{"compound": "gas-phase reaction Mo(PhEt)2 → Mo(PhEt) + PhEt", "system": "PhEt: ethylbenzene", "method": "PBE0-D3(BJ)", "remark": "not checked against measurements", "DH_298 (bond dissociation enthalpy) [kJ mol⁻¹]": 351.2, "reaction entropy change at 298 K, 1 bar [J/(mol K)]": 213}
{"compound": "gas-phase reaction WCl5(NH2Me) → WCl5 + MeNH2", "method": "PBE0-D3(BJ)", "remark": "this method missed its lab check; spin-orbit coupling is treated only roughly", "DH_298 (bond dissociation enthalpy) [kJ mol⁻¹]": 128.7, "reaction entropy change at 298 K, 1 bar [J/(mol K)]": 161}
{"compound": "gas-phase reaction GeCl3(OH) → GeCl3 + OH", "method": "ωB97M-V//PBE0-D3(BJ) in PySCF", "remark": "not checked against measurements", "DH_298 (bond dissociation enthalpy) [kJ mol⁻¹]": 414.9}
{"compound": "gas-phase reaction Cr(vtms)(CO)5 → Cr(CO)5 + SiMe3(vinyl)", "system": "vtms: vinyltrimethylsilane", "method": "CCSD(T)//PBE0-D3(BJ)", "remark": "the program warned about an electronic state", "DH_298 (bond dissociation enthalpy) [kJ mol⁻¹]": 132.0}
{"compound": "the gas-phase reaction Si(CH2SiMe3)(NMe2)3 → Si(NMe2)3 + CH2SiMe3", "method": "CCSD(T)//PBE0-D3(BJ)", "DH_298 (bond dissociation enthalpy) [kJ mol⁻¹]": 388.8}
{"compound": "gas-phase reaction Ta(NtBu)I3 → Ta(NtBu)I2 + I", "method": "CCSD(T)//PBE0-D3(BJ)", "DH_298 (bond dissociation enthalpy) [kJ mol⁻¹]": 337.4}
{"compound": "gas-phase reaction PbEt3 → PbEt2 + Et", "method": "ωB97M-V//PBE0-D3(BJ)", "DH_298 (bond dissociation enthalpy) [kJ mol⁻¹]": 90.5, "Gibbs free energy change of the reaction at 298 K and 1 bar [kJ mol⁻¹]": 38, "Gibbs free energy change of the reaction at 500 K and 1 bar [kJ mol⁻¹]": 0.0, "Gibbs free energy change of the reaction at 700 K and 1 bar [kJ mol⁻¹]": -37}
{"compound": "the gas-phase reaction Ir(allyl)(cod) → Ir(allyl) + cod", "system": "cod: 1,5-cyclooctadiene", "method": "CCSD(T)//PBE0-D3(BJ)", "remark": "not checked against measurements", "DH_298 (bond dissociation enthalpy) [kJ mol⁻¹]": 378.0}
{"compound": "the gas-phase reaction Si(OMe)3(hfac) → Si(OMe)3 + hfac", "system": "hfac: hexafluoroacetylacetonato", "method": "r2SCAN-D4//PBE0-D3(BJ)", "remark": "not checked against measurements", "DH_298 (bond dissociation enthalpy) [kJ mol⁻¹]": 435.1}
{"compound": "the gas-phase reaction Y(vinyl)Cl2 → YCl2 + vinyl", "method": "ωB97M-V//PBE0-D3(BJ)", "remark": "not checked against measurements", "DH_298 (bond dissociation enthalpy) [kJ mol⁻¹]": 349.1, "Gibbs free energy change of the reaction at 298 K and 1 bar [kJ mol⁻¹]": 301, "Gibbs free energy change of the reaction at 500 K and 1 bar [kJ mol⁻¹]": 267, "Gibbs free energy change of the reaction at 700 K and 1 bar [kJ mol⁻¹]": 233}
{"compound": "gas-phase reaction Ru(CO)4(NCMe) → Ru(CO)4 + MeCN", "system": "NCMe: acetonitrile", "method": "r2SCAN-D4//PBE0-D3(BJ)", "remark": "this method missed its lab check", "DH_298 (bond dissociation enthalpy) [kJ mol⁻¹]": 94.5}
{"compound": "gas-phase reaction V(NHMe)4 → V(NHMe)3 + NHMe", "method": "CCSD(T)//PBE0-D3(BJ)", "remark": "not checked against measurements", "DH_298 (bond dissociation enthalpy) [kJ mol⁻¹]": 328.4}
{"compound": "gas-phase reaction BH2Et → BHEt + H", "method": "ωB97M-V//PBE0-D3(BJ)", "remark": "not checked against measurements", "DH_298 (bond dissociation enthalpy) [kJ mol⁻¹]": 438.8, "Gibbs free energy change of the reaction at 298 K and 1 bar [kJ mol⁻¹]": 403, "Gibbs free energy change of the reaction at 500 K and 1 bar [kJ mol⁻¹]": 379, "Gibbs free energy change of the reaction at 700 K and 1 bar [kJ mol⁻¹]": 353}
{"compound": "gas-phase reaction ZrCp2Et2 → ZrCp2Et + Et", "method": "ωB97M-V//PBE0-D3(BJ)", "remark": "not checked against measurements", "DH_298 (bond dissociation enthalpy) [kJ mol⁻¹]": 224.0, "Gibbs free energy change of the reaction at 298 K and 1 bar [kJ mol⁻¹]": 165, "Gibbs free energy change of the reaction at 500 K and 1 bar [kJ mol⁻¹]": 124, "Gibbs free energy change of the reaction at 700 K and 1 bar [kJ mol⁻¹]": 83}
{"compound": "gas-phase reaction SiMe3(OiPr) → SiMe2(OiPr) + Me", "method": "CCSD(T)//PBE0-D3(BJ)", "DH_298 (bond dissociation enthalpy) [kJ mol⁻¹]": 388.4}
{"compound": "gas-phase reaction Hf(CF3)Cl3 → Hf(CF3)Cl2 + Cl", "method": "ωB97M(2)//PBE0-D3(BJ)", "remark": "not checked against measurements; a species has a lower, rearranged form", "DH_298 (bond dissociation enthalpy) [kJ mol⁻¹]": 521.1}
{"compound": "gas-phase reaction PtCl2(cod) → PtCl2 + cod", "system": "cod: 1,5-cyclooctadiene", "method": "PBE0-D3(BJ)", "remark": "not checked against measurements; spin-orbit coupling is treated only roughly", "DH_298 (bond dissociation enthalpy) [kJ mol⁻¹]": 312.7, "reaction entropy change at 298 K, 1 bar [J/(mol K)]": 193}
{"compound": "gas-phase reaction BiMe2Cl → BiMe2 + Cl", "method": "PBE0-D3(BJ)", "remark": "not checked against measurements", "DH_298 (bond dissociation enthalpy) [kJ mol⁻¹]": 329.4, "reaction entropy change at 298 K, 1 bar [J/(mol K)]": 126}
{"compound": "gas-phase reaction Hf(OMe)4(OMe2) → Hf(OMe)4 + Me2O", "method": "ωB97M-V//PBE0-D3(BJ)", "remark": "not checked against measurements", "DH_298 (bond dissociation enthalpy) [kJ mol⁻¹]": 49.3, "Gibbs free energy change of the reaction at 298 K and 1 bar [kJ mol⁻¹]": 6, "Gibbs free energy change of the reaction at 500 K and 1 bar [kJ mol⁻¹]": -24, "Gibbs free energy change of the reaction at 700 K and 1 bar [kJ mol⁻¹]": -53}
{"compound": "gas-phase reaction SiMe3(iPr) → SiMe3 + iPr", "method": "CCSD(T)//PBE0-D3(BJ)", "DH_298 (bond dissociation enthalpy) [kJ mol⁻¹]": 356.3}
{"compound": "the gas-phase reaction InCl2(OtBu) → InCl2 + OtBu", "method": "r2SCAN-D4//PBE0-D3(BJ)", "remark": "not checked against measurements", "DH_298 (bond dissociation enthalpy) [kJ mol⁻¹]": 273.6}
{"compound": "the gas-phase reaction Y(tBu)Cl2 → YCl2 + tBu", "method": "r2SCAN-D4//PBE0-D3(BJ)", "remark": "not checked against measurements", "DH_298 (bond dissociation enthalpy) [kJ mol⁻¹]": 224.1}
{"compound": "the gas-phase reaction ZnH(NEtMe) → ZnH + NEtMe", "method": "r2SCAN-D4//PBE0-D3(BJ)", "remark": "not checked against measurements", "DH_298 (bond dissociation enthalpy) [kJ mol⁻¹]": 276.1}
{"compound": "gas-phase reaction InHCl2 → InCl2 + H", "method": "ωB97M(2)//PBE0-D3(BJ)", "remark": "not checked against measurements", "DH_298 (bond dissociation enthalpy) [kJ mol⁻¹]": 284.8}
{"compound": "the gas-phase reaction W(OH)5 → W(OH)4 + OH", "method": "ωB97M(2)//PBE0-D3(BJ)", "remark": "not checked against measurements", "DH_298 (bond dissociation enthalpy) [kJ mol⁻¹]": 397.2}
{"compound": "gas-phase reaction Ga(SMe)3 → Ga(SMe)2 + SMe", "method": "ωB97M(2)//PBE0-D3(BJ)", "remark": "not checked against measurements", "DH_298 (bond dissociation enthalpy) [kJ mol⁻¹]": 331.2}
{"compound": "the gas-phase reaction Lu(OH)3 → Lu(OH)2 + OH", "method": "r2SCAN-D4//PBE0-D3(BJ)", "remark": "not checked against measurements", "DH_298 (bond dissociation enthalpy) [kJ mol⁻¹]": 487.8}
{"compound": "gas-phase reaction CoCp(CO)(OH2) → CoCp(OH2) + CO", "method": "PBE0-D3(BJ)", "remark": "this method missed its lab check; a ground state's spin is unsure", "DH_298 (bond dissociation enthalpy) [kJ mol⁻¹]": 151.8, "reaction entropy change at 298 K, 1 bar [J/(mol K)]": 149}
{"compound": "gas-phase reaction ReCp(CO)2(SMe2) → ReCp(CO)(SMe2) + CO", "method": "CCSD(T)//PBE0-D3(BJ)", "remark": "not checked against measurements", "DH_298 (bond dissociation enthalpy) [kJ mol⁻¹]": 267.1}
{"compound": "gas-phase reaction GeH3(NHMe) → GeH3 + NHMe", "method": "PBE0-D3(BJ)", "remark": "not checked against measurements", "DH_298 (bond dissociation enthalpy) [kJ mol⁻¹]": 307.0, "reaction entropy change at 298 K, 1 bar [J/(mol K)]": 160}
{"compound": "gas-phase reaction Ni(acnac)2 → Ni(acnac) + acnac", "system": "acnac: 4-methylamino-3-penten-2-onato", "method": "r2SCAN-D4//PBE0-D3(BJ)", "remark": "not checked against measurements; a ground state's spin is unsure", "DH_298 (bond dissociation enthalpy) [kJ mol⁻¹]": 368.0}
{"compound": "the gas-phase reaction SeMe(NMe2) → SeMe + NMe2", "method": "ωB97M-V//PBE0-D3(BJ) in PySCF", "remark": "not checked against measurements", "DH_298 (bond dissociation enthalpy) [kJ mol⁻¹]": 199.7}